Task: estimate the DFT (r2SCAN) result for K2BaVAs2 in C2/m.
Answer: formation energy -0.66 eV/atom

Q: What does DFT (r2SCAN) give for MnCoSb in Fm-3m?
A: The formation energy is -0.19 eV/atom.

Q: What does r²SCAN+U give for Sr<sub>6</sub>Mn<sub>5</sub>Re<sub>6</sub>O<sub>32</sub> in R-3?
A: The formation energy is -2.34 eV/atom.

Q: What does r²SCAN+rVV10 give for Zr<sub>4</sub>Sb<sub>5</sub> in P6<sub>3</sub>/mcm?
A: The formation energy is -0.59 eV/atom.